compound; space group; case; theory; calculated smallest direct gap [eV]
rhombohedral zinc silicon nitride (ZnSiN2); R-3m; (11-20) facet, 8.5 Å thick; DFT (PBEsol); 1.314